{"compound": "low-density non-crystalline SiO2", "system": "reaction Si-O + H2O → Si-OH + H-O of one molecule with one Si-O bond, at one 1.61 Å bond picked as typical, with the attacked Si bonded to 4 O, and the leaving O to 2 Si at an angle of 146° to the bond", "method": "rev-vdW-DF2 on r2SCAN+rVV10 geometries", "remark": "the same calculation in r2SCAN+rVV10 missed its lab check on reaction energies; the glass is a bond-switching model", "energy of the product minus that of the free molecule plus the empty glass [eV]": 0.27}
{"compound": "cubic Y2O3", "system": "point defect Al_i, in the lowest form on its migration path", "method": "GGA-PBEsol", "remark": "not checked against measurements", "P_min (q = +3, EF at VBM), lowest principal value of the elastic dipole tensor Pij (P > 0 for expansion) [eV]": 13.3, "elastic dipole tensor, middle principal component, q = +3, EF at VBM, positive if the defect expands the lattice [eV]": 14.6, "highest principal component of the elastic dipole tensor, P_max (charge state +3, Fermi level at the valence band maximum, positive for expansion of the host) [eV]": 17.3}
{"compound": "*CH3CH → *CH2CH + *H on the Co/Si-terminated CoSi2(110) facet", "method": "harmonic transition-state theory on rev-vdW-DF2", "remark": "this method missed its lab check on barriers", "lg(k_fwd/s⁻¹) at 200 °C": 8.2, "lg(k_fwd/s⁻¹) at 300 °C": 9.0, "lg(k_fwd/s⁻¹) at 400 °C": 9.5, "common logarithm of the rate constant of the back reaction in s⁻¹ per site, at 300 °C and unit coverages": 10.7}
{"compound": "near-interface Si dangling-bond defect in HfO2/Si(001) (three Si neighbors) after substitution of B for the undercoordinated atom", "system": "0.6 Å into the Si from interface 1, the upper (001) face of Si against HfO2", "method": "HSE06", "remark": "one site in one model", "net spin polarization N↑ − N↓ in charge state -2 [μ_B]": 0.00, "B–Si bond length, the shortest bond of the B atom, in charge state -2 [angstrom]": 1.984, "IAO atomic charge of B for the defect in charge state -2 [e]": -0.87}